Crystal	Space group	Case	Functional	Calculated energy band gap [eV]
HgZnSe2	P63mc	(10-10) surface, 7.3 Å film	PBE	0.74